Calculated properties

formula, symmetry, system, functional, remark, result
GeNbO₆Sc, "P4₂nm, No. 102", "Fe_Ge, x_Fe = 25%", r²SCANh, -, calculated largest Eg near the Fermi energy 1.338 eV; calculated E_LUMO − E_HOMO 1.338 eV; total magnetization of the cell 4 μB; maximum local spin moment 3.401 μB
AuIr₂Sc₄, "R3̄m, No. 166", "Zn_Au, 1 out of 4", PET-MAD-S 1.6 (machine-learned potential), -, substitution energy E_sub 0.57 eV
NbP₃Ta₂, "R32, No. 155", "(101̄0) surface plane, 9.9 Å thick film", TM, doubtful: it includes the strain energy of another functional's geometry, E_surf 2.88 J m-2
BiCaCu, "P6₃mc, No. 186", "Sb_Bi, 1 out of 8", HSE06 hybrid DFT, doubtful: it includes the strain energy of another functional's geometry, substitution energy E_sub -0.52 eV
CuGd₂RbS₄, "Cmcm, No. 63", "Bi_S (next to 2 Cu), 1 out of 16", HSE06 hybrid DFT, -, calculated largest Eg near the Fermi energy 0.347 eV; calculated E_LUMO − E_HOMO 0.000 eV
Mg14ZrNi, P-6m2, "neutral Mg vacancy (next to 12 Mg), 32-atom cell, from the pure elements", r²SCAN+rVV10+SOC, doubtful: it includes the strain energy of another functional's geometry, ΔEf 0.92 eV
Al₂NPTi₆, "C2/m, No. 12", -, DFT-LDA, doubtful: it includes the strain energy of another functional's geometry, formation energy per atom -0.87 eV per atom
InSbSe₅Sn₂, "P2₁, No. 4", -, HSE06 hybrid DFT, -, calculated largest Eg near the Fermi energy 1.189 eV; calculated E_LUMO − E_HOMO 1.189 eV